First-principles data

1. LiCaBiTe (P4/nmm): r2SCAN+rVV10 least plasma energy over polarisations 0.18 eV, share of sunlight that a flat surface absorbs 47 %, plasmonic quality −ε1/ε2 at 633 nm 0.00, reflectance at 633 nm 49 %
2. 2H-TaTe2: r2SCAN+rVV10 least plasma energy over polarisations 1.61 eV, share of sunlight that a flat surface absorbs 66 %, plasmonic quality −ε1/ε2 at 633 nm 0.00, reflectance at 633 nm 32 %